Calculated properties

We ran LAK on tetragonal platinum indium arsenide Pt5InAs (P4/mmm) (after r2SCAN structural relaxation) and found that its mean Fermi velocity is 7.91 ×10⁵ m/s.
When hexagonal intermetallic LaPtIn (P-62m) (after r2SCAN structural relaxation) is calculated with r2SCAN, the mean Fermi velocity is 4.09 ×10⁵ m/s.
When hexagonal intermetallic BaAu2 (P6/mmm) (after r2SCAN structural relaxation) is calculated with r2SCAN + SOC, the mean Fermi velocity is 8.18 ×10⁵ m/s.
When hexagonal B1 Ni6 Si2 (P-62m) (after r2SCAN structural relaxation) is calculated with r2SCAN, the mean Fermi velocity is 4.20 ×10⁵ m/s.
We ran LAK on cubic indium sulfide In3S4 (Fd-3m) (after r2SCAN structural relaxation) and found that its mean Fermi velocity is 6.06 ×10⁵ m/s.
When orthorhombic scandium rhenium carbide Sc5Re2C7 (Cmmm) (r2SCAN-optimized geometry with lattice parameters c < a < b) is calculated with r2SCAN + SOC, the mean Fermi velocity is 4.92 ×10⁵ m/s.
We ran HSE06 on orthorhombic lutetium platinum germanide LuPtGe (Pnma) (r²SCAN meta-GGA geometry, axes labelled c, a, b from longest to shortest) and found that its mean Fermi velocity is 7.45 ×10⁵ m/s.
We ran r2SCAN + SOC on tetragonal intermetallic LaPdGa6 (P4/mmm) (after r2SCAN structural relaxation) and found that its mean Fermi velocity is 7.92 ×10⁵ m/s.